Pt3ZrSc2 [Immm]; SevenNet-l3i5 (machine-learned potential); incompressibility 146 GPa
In2BaSb [P4mm]; PBEsol; Debye characteristic temperature from elastic data 183.7 K